Computed values

Compound, Symmetry, Case, Method, Remark, ΔE_sub [eV]
Sn6C5Ge, P3m1, "B substituting for C (site 5 of 5), 1 in 15", r2SCAN+rVV10, -, -1.07
Hf2TiC3 (hafnium titanium carbide), P-3m1, "Zr_Ti, substitution level 1/4", r²SCAN, -, -0.03
KI, Immm, "Te substituting for I, under -2.25% of biaxial strain in the (110) plane, 1 in 16", SevenNet-l3i5 (machine-learned potential), -, 2.15
KNi2Se2 (potassium nickel selenide), I4/mmm, "Mg_Ni, substitution level 1/10", PET-OMat-S (machine-learned potential), -, -1.39
ordered Si0.5Ge0.5, P3m1, "Ga_Si (site 3 of 6), substitution level 1/18", PET-OMat-S (machine-learned potential), -, 0.30
RbCu4S3, P4/mmm, "Se substituting for S (8-fold site), 1 in 12", r²SCAN, doubtful: it includes the strain energy of another functional's geometry, 0.18
Sn3S2Se4, Cm, "Sb_S (site 1 of 2), substitution level 1/6", LDA, doubtful: it includes the strain energy of another functional's geometry, 1.43
BAlSb2, R3m, "Zn substituting for B, 1 in 7", MACE-MPA-0 (machine-learned potential), -, -1.49
Cs4Au7Sn2 intermetallic, R-3m, "Bi_Sn, substitution level 1/4", MACE-MPA-0 (machine-learned potential), -, 0.19
PbSiC2, R3m, "In_Pb, at a (0001) biaxial strain of -1% (ordered structure's axes), site fraction 1/7", GGA-PBE, doubtful, -0.84
Pb2SnSe3 (lead tin selenide), P-3m1, "Bi_Sn, substitution level 1/4", SevenNet-l3i5 (machine-learned potential), -, 0.40
Na2NBr, P-6m2, "C substituting for N, 1 in 8", GGA-PBEsol, -, 0.10